First-principles data

Compound; Symmetry; System; Functional; Remark; Result; experimental value
Al₈P₄Sb₃As; R3m; Al(P)⁰ (site 2 of 2), 32-atom cell, from the pure elements; PET-OMat-S (machine-learned potential); -; energy of formation 3.26 eV; -
NaFeO2; C2/m; Pb substituting for Na, 1 in 8; DFT (PBEsol); doubtful; "net μ_spin per cell 0.376 μB; largest atomic spin magnetic moment 3.726 μB"; -
Bi₃SbS₃Te₃; Pm; isolated sheet, 1 layer; PBE+D3(BJ); -; formation energy from the elements -0.25 eV per atom; -
zirconium sulfide ZrS₂; P2₁/c; (010)-oriented surface, 12.7 Å film; MACE-MPA-0 (machine-learned potential); -; surface energy 0.82 J/m^2; -
ordered AlSb₀.₇₅As₀.₂₅; P4̄3m; Zn(Al), 1 in 16; DFT (PBEsol); -; "unit-cell edge length a 6.037 Å; mean distance between the dopant and its 4 nearest neighbours 2.575 Å; volume change per atom -0.454 %"; -
iron cobalt nickel boride FeCoNi₂B₄; Pm; -; DFT (PBEsol); doubtful: the average over energy may be far from the value at the Fermi level itself, and can even change the other way; DOS within ~0.4 eV of E_F 0.391 states/eV per atom; -
TiAsCl; P3m1; isolated sheet, 3 layers; r²SCAN+rVV10; doubtful; electron affinity (EA) 4.42 eV; -
BC8 C; -; Ga(C), 1 in 32; PW91; doubtful: it includes the strain energy of another functional's geometry; ΔE_sub 6.84 eV; -
α-AgGaO2; R-3m; (10-10) surface, 3.5 Å film; r2SCAN meta-GGA; -; E_vac − E_F 6.00 eV; -
scandium indium aluminum nitride Sc₂InAlN₄; C2/m; -; DFT (PBE); -; "unit-cell edge length a 10.34 Å; lattice parameter b 3.177 Å; c 5.521 Å; volumetric mass density 5.361 g cm⁻³; mean NN distance 2.175 Å; conventional unit cell angle β 100.6 °"; -
ZrTe2; P-3m1; sheet, 2 layers; LDA+SOC; -; E_vac − E_F 5.10 eV; -
Ga2AlSbAs2; P3m1; (11-20) surface, 8.3 Å film; HSEsol; -; E_vac − E_VBM 5.39 eV; -
zinc blende GaP; -; (110)-oriented surface, 13.5 Å film; PBE+D3(BJ); -; computed minimum direct energy gap 1.734 eV; bulk GaP (zincblende, F-43m): smallest direct gap = 2.78 eV (300 K, at zone centre)
hcp Ni; -; (0001)-oriented surface, 10.2 Å film; DFT (PBE); -; E_vac − E_F 5.09 eV; Ni (Fm-3m): work function = 5.15 eV (clean metal electrode)
PtPdGeSi; P2₁/m; -; PET-MAD-S 1.6 (machine-learned potential); -; cell volume per atom 15.7 Å^3/atom; -
ordered MgS₀.₅Se₀.₅; P4/mmm; (110)-oriented surface, 8.0 Å film; r²SCAN+rVV10; doubtful: it includes the strain energy of another functional's geometry; surface energy 0.56 J/m^2; -